Calculated properties

Q: What does r2SCAN+rVV10 give for C2H2 adsorbed on bare Si(100), with buckled dimers (p(2×2)) (coverage 0.85 per nm², intact) (remark: some Bader basins are ill defined)?
A: The net Bader charge on the adsorbate is -1.35 e.

Q: What does rev-vdW-DF2 give for CH3CNCH3 adsorbate on the aluminum-terminated (001) face of θ-CuAl2?
A: The net Bader charge on the adsorbate is -1.77 e, the work function change on adsorption (one adsorbate per 1.46 nm²) is -0.17 eV and the highest harmonic wavenumber of the adsorbate is 2989 cm-1.

Task: estimate the r2SCAN+rVV10 result for MeOH adsorbed on hydroxylated monoclinic HfO2(-111), with 2.3 terminal OH and 2.3 bridging OH per nm² (adsorbed as the whole molecule, 0.76 per square nanometre).
Answer: net Bader charge on the adsorbate 0.01 e and vacuum level shift on adsorption -0.34 eV

Q: What does r2SCAN+rVV10 give for pyridine adsorbed on bare α-quartz SiO2(0001), closed by siloxane bridges (adsorbed as the whole molecule, 0.70 per square nanometre)?
A: The net Bader charge on the adsorbate is 0.02 e and the vacuum level shift on adsorption is -0.12 eV.

Task: estimate the rev-vdW-DF2 result for CH3CO_ads on rhodium (111).
Answer: net Bader charge on the adsorbate -0.19 e, work function change on adsorption (one adsorbate per 1.01 nm²) -0.49 eV and highest harmonic wavenumber of the adsorbate 3038 cm-1

Q: What does r2SCAN+rVV10 give for adsorption system of NH2 on hydroxylated Y2O3(111) (bixbyite), 3.1 bridging OH nm^-2 (adsorbed as the whole molecule, 0.52 per square nanometre)?
A: The net Bader charge on the adsorbate is -0.23 e, the vacuum level shift on adsorption is 0.02 eV and the magnitude of the adsorbate's Hirshfeld spin moment is 0.69 μB.

Task: estimate the r2SCAN+rVV10 result for the WCl6 adsorption complex on an isolated two-dimensional MoS2 single layer (adsorbed as the whole molecule, 0.72 per square nanometre).
Answer: net Bader charge on the adsorbate -0.07 e and vacuum level shift on adsorption 0.15 eV

Task: estimate the r2SCAN+rVV10 result for HfCl4 adsorbed on the clean IrO2(110) surface (adsorbed as the whole molecule, 0.83 per square nanometre) (remark: partly dissociated, with a bond stretched by over 18%; the thin slab distorts; at best metastable, as a reacted form is lower in r2SCAN+rVV10).
Answer: net Bader charge on the adsorbate 0.32 e and work function change on adsorption 0.74 eV